We ran HSE06@PBE on ordered Ge0.25Si0.75 (#31) (+1.5% biaxial strain in the (001) plane) (remark: doubtful: the step to a band edge, which was taken from another method's bands, may not hold here) and found that its calculated electronic band gap is 0.81 eV.

When nitratine (NaNO3) is calculated with HSE06@PBE, the calculated electronic band gap is 5.21 eV.